Computed values

[DFT (r2SCAN)] Si dangling bond (backed by one Ge, one O and one Si) with added H near the interface of SiO2 on Si0.5Ge0.5(001) strained to Si, 0.7 angstroms inside the Si0.5Ge0.5 from interface 2 (remark: one site in one model; this method missed its lab check): Si-H bond distance, charge state 0 = 1.461 Å, harmonic wavenumber of the Si-H stretching vibration for charge state 0 = 2368 cm⁻¹, anharmonic ν(Si-H), q = 0 = 2313 cm⁻¹, harmonic Si-D stretching-mode wavenumber in the 0 charge state = 1704 cm⁻¹, anharmonic fundamental Si–²H stretch wavenumber, charge state 0 = 1675 cm⁻¹